Calculated properties

crystal & space group & system & method & average distance between the defect P atom and 3 neighboring C atoms [Å] & average distance between the defect N atom and 3 neighboring Si atoms [Å] & net integrated spin magnetization [μB] \\
\hline
4H-SiC & P63mc & N on C's site next to P on Si's site, 4H polytype, charge 0, Cs symmetry & DFT (r2SCAN) & 1.804 & 1.783 & 0 \\